First-principles data

* K₂NaBP₂ (C2/m), neutral K vacancy (8-fold site), simulation box of 36 atoms: MS1 (remark: doubtful: the moment doesn't fit the electron count, so bands are partly filled on this k-mesh) net spin magnetization integrated over the cell 0.720 μ_B, largest single-site spin moment (m_max) 0.077 μ_B
* Y₂Sc₄InN₇ (C2/m), neutral Sc vacancy (site 1 of 2), simulation box of 42 atoms: AM05 net spin magnetization integrated over the cell 0.976 μ_B, largest single-site spin moment (m_max) 0.082 μ_B
* Ca₂NH (dicalcium nitride hydride) (Fd3̄m), neutral N vacancy, simulation box of 32 atoms: PBEsol0 (remark: doubtful) net spin magnetization integrated over the cell 0.500 μ_B, largest single-site spin moment (m_max) 0.021 μ_B
* Co2AgCu2 (R-3m), Mg substituting for Ag, 1 in 7: r2SCAN+rVV10 (remark: doubtful) net spin magnetization integrated over the cell 25.8 μ_B
* AuAl (Pnma), Fe substitutional on Au, doped with 6.25% iron: GGA-PBEsol (remark: doubtful) net spin magnetization integrated over the cell 1.025 μ_B
* Ba₇F₁₂Cl₂ (P6̄), Te substitutional on Cl (18-fold site), site fraction 1/4: r²SCAN net spin magnetization integrated over the cell 1 μ_B
* AgC₆F₅ ((pentafluorophenyl)silver(I)) (Cmcm), B substitutional on C (site 1 of 4), doped with 8.33% boron: HSE06+D3 (remark: doubtful: two programs disagree under rVV10) net spin magnetization integrated over the cell 1 μ_B
* Zr₂TiGeO₈ (I4̄), Sb substitutional on Ge, site fraction 1/4: r2SCAN+rVV10 net spin magnetization integrated over the cell 1 μ_B, largest single-site spin moment (m_max) 0.169 μ_B